Calculated properties

BaTa2Se6 (P-31m); r²SCAN; atomic volume 30.3 Å3/atom
hexagonal germanium(IV) oxide, uniaxial strain ∥ [1-100]: +1.6%; HSE06; calculated lowest direct band-gap energy E_dir 5.507 eV [experimental value: unstrained GeO2 (hexagonal, quartz type, P3121): band gap = 6.6 eV]
trigonal RbScCdBr6 (P312, #149); PBEsol; single-crystal elastic constant C33 11.86 GPa; single-crystal elastic constant C44 5.39 GPa; νH 0.331; longitudinal sound velocity vl (polycrystalline) 2.324 km s⁻¹; transverse sound velocity vt of the polycrystalline aggregate 1.167 km s⁻¹; elastic Debye temperature θD 118.6 K
rhombohedral Ga3Al2P2Sb3 (R3m, #160); PBEsol; lowest zone-centre optic mode frequency (negative when imaginary) 34.50 cm^-1
tetragonal MgPt2Si (I4/mmm, #139); TPSS; formation enthalpy -0.57 eV per atom
monoclinic TaNbPt2Zn8 (C2/m, #12); HSE06; atomic volume 15.1 Å3/atom
inverse spinel dimagnesium titanate (Imma, #74); HSE06; calculated lowest direct band-gap energy E_dir 4.389 eV
Pb2O3 (P21/c), +3% uniaxial strain along [100], other dimensions held; PBEsol (remark: without LO-TO splitting); highest Γ-point phonon frequency 536 cm^-1
orthorhombic Ti2Nb2SeS (Imma, #74), under +2.25% shear between [010] and [001]; r2SCAN+D3(BJ); lowest zone-centre optic mode frequency (negative when imaginary) 71.01 cm^-1
tetragonal Ca4Ag (I4/m, #87); PBEsol (remark: without LO-TO splitting); highest Γ-point phonon frequency 170 cm^-1
rhombohedral SnSiO3 (R-3, #148); LDA; conduction-band effective mass 0.84 m₀
TiNbGaAl (Pmmm), +2% biaxial strain in the (100) plane; PBEsol; DOS near EF (about ±0.2 eV) 0.517 states/eV per atom; average Fermi velocity 5.171 10⁵ m/s; ΔE vs. the undeformed cell 4.178 meV atom⁻¹; avg. in-plane stress (+ = tension) 2.408 GPa
monoclinic Mg4GeSe3S2 (Cm, #8); WC (remark: doubtful: it includes the strain energy of another functional's geometry); enthalpy of mixing ΔH_mix from the I4 end members Mg4GeS5 and Mg4GeSe5 9.373 meV atom⁻¹
cubic Cs2NaAlF6 (Fm-3m), +1% biaxial strain in the (001) plane; GLLB-SC; calculated lowest direct band-gap energy E_dir 12.58 eV
rhombohedral NaGdSe2 (R-3m, #166); WC; net magnetic moment μ 1.75 μB/atom
Na2CrSnI6 (R3); PBEsol+SOC; calculated electronic band gap 0.00 eV
tetragonal Ti2Ru3AgAl2 (P4/mmm, #123); LDA; formation enthalpy -0.63 eV per atom
tetragonal Sr2PoS (P4/mmm, #123); r²SCAN; theoretical density 5.037 g/cm3; mean nearest-neighbour (NN) spacing 3.249 Å; average distance from Po to its 6 nearest neighbors 3.249 Å; average distance from S to its 6 nearest neighbors 3.249 Å
rhombohedral PdHgF6 (R-3, #148), cell parameters taken from NiHgF6; r²SCAN; lowest zone-centre optic mode frequency (negative when imaginary) 98.40 cm^-1; orientationally averaged electronic relative permittivity εr,∞ 3.813; directionally averaged long-wavelength refractive index 1.953; extraordinary minus ordinary refractive index 0.037
cubic Y2ZnIn (Fm-3m, #225), biaxially strained by +1.5% in the (110) plane, cell otherwise fixed; r2SCAN+SOC; DOS near EF (about ±0.2 eV) 0.651 states/eV per atom; average Fermi velocity 3.788 10⁵ m/s; ΔE vs. the undeformed cell 5.272 meV atom⁻¹; avg. in-plane stress (+ = tension) 2.214 GPa
tetragonal TiPd5Zn (P4/mmm, #123); r²SCAN; atomic volume 15.5 Å3/atom
GaAlNP (R3m), at 2 GPa; sX-LDA; calculated electronic band gap 0.00 eV
tetragonal RbNa2OCl (P4/mbm, #127); RS-DDH; strong-absorption onset (α = 10 μm⁻¹) 5.302 eV; reflectance R at λ = 589 nm 5.037 %; 589 nm refractive index 1.579; 589 nm extinction coefficient 0.000; 193 nm refractive index 1.675; 193 nm extinction coefficient 0.246
stannite Cu2HgSnSe4 (I-42m, #121); WC; calculated electronic band gap 0.00 eV [experimental value: band gap = 0.17 eV (tetragonal)]